{"compound": "Hg2CdTe2S", "space_group": "Cmc21", "system": "Ag_i", "method": "r2SCAN+rVV10", "ΔV on adding one Ag atom [Å³]": 15.4, "ΔM_tot of the cell on adding one Ag atom [μB]": 0.00}